Computed values

Formula & Symmetry & Case & Theory & Remark & Result \\
\hline
monoclinic W3Mo2 (100) surface & C2/m, monoclinic & t_film = 19.5 Å & GGA-PBE & - & average distance from each atom to its closest neighbor 2.674 Å; distance between the top and bottom atomic planes of the slab 17.78 Å; shortest nearest-neighbor distance 2.553 Å \\
orthorhombic Sc5InN6 (010) surface & Cmmm, orthorhombic & t_film = 6.8 Å & GGA-PBE & - & average distance from each atom to its closest neighbor 2.216 Å; distance between the top and bottom atomic planes of the slab 4.732 Å; shortest nearest-neighbor distance 2.177 Å \\
wolframite-type zinc tungsten oxide (001) surface & - & t_film = 7.5 Å & GGA-PBE & - & average distance from each atom to its closest neighbor 1.846 Å; distance between the top and bottom atomic planes of the slab 7.076 Å; shortest nearest-neighbor distance 1.768 Å \\
inverse Heusler Mn2RuSi & F-43m & (110) surface, 8.1 Å film & GGA-PBEsol & doubtful & average distance from each atom to its closest neighbor 2.437 Å; distance between the top and bottom atomic planes of the slab 6.253 Å; shortest nearest-neighbor distance 2.389 Å \\
tetragonal InAlN2 (110) surface & I-42d, tetragonal & t_film = 10.0 Å & GGA-PBEsol & - & average distance from each atom to its closest neighbor 1.922 Å; distance between the top and bottom atomic planes of the slab 8.662 Å; shortest nearest-neighbor distance 1.799 Å \\
Al2Cu & - & film with its surfaces parallel to the (110) planes, ca. 12 Å thick, outermost aluminum exchanged for tin & GGA-PBEsol & - & average distance from each atom to its closest neighbor 2.482 Å; thickness excluding van der Waals radii 10.70 Å; separation between a replacement atom and the closest atom in the rest of the thin film 2.536 Å \\
cubic columbium carbide (110) surface & F-43m, cubic & t_film = 10.2 Å & GGA-PBEsol & - & average distance from each atom to its closest neighbor 2.037 Å; distance between the top and bottom atomic planes of the slab 8.537 Å; shortest nearest-neighbor distance 2.006 Å \\
tetragonal K2HgO2 (100) surface & I4/mmm, tetragonal & t_film = 7.8 Å & GGA-PBEsol & - & average distance from each atom to its closest neighbor 2.176 Å; distance between the top and bottom atomic planes of the slab 6.067 Å; shortest nearest-neighbor distance 1.966 Å \\